First-principles data

According to GGA-PBE, NaLiBe2F6 (space group C2/c) has a net magnetic moment of 0.00 μB per atom.
At the GGA-PBE level, HgSc2O4 (space group Fd-3m) shows a net magnetic moment of 0.00 μB per atom.
According to r2SCAN+D4, YAcSeS2 (space group Pnma) has a net magnetic moment of 0.00 μB per atom.
According to r2SCAN+D4, C<sub>6</sub>N<sub>4</sub>O<sub>2</sub>S<sub>2</sub> (space group P-1) has a net magnetic moment of 0.00 μB per atom.
At the r2SCAN+D4 level, As<sub>4</sub>OS<sub>5</sub> (space group Cm) shows a net magnetic moment of 0.00 μB per atom.
According to r²SCAN, NaUN2 (space group R-3m) has a net magnetic moment of 0.00 μB per atom.
According to r²SCAN, Be3NbN3 (space group P-3m1) has a net magnetic moment of 0.00 μB per atom.
According to GGA-PBE, BaNb2O6 (space group P21/c) has a net magnetic moment of 0.00 μB per atom.
According to r2SCAN+rVV10, Ca<sub>5</sub>Sb<sub>2</sub>Si (space group P-3m1) has a net magnetic moment of 0.00 μB per atom.
According to GGA-PBE, Be<sub>2</sub>NiSc (space group Cmcm) has a net magnetic moment of 0.00 μB per atom.
At the HSE06 level, α-AlH<sub>4</sub>Na shows a net magnetic moment of 0.00 μB per atom.
At the r²SCAN level, Al<sub>5</sub>Au<sub>3</sub>La<sub>2</sub> (space group Ibam) shows a net magnetic moment of 0.00 μB per atom.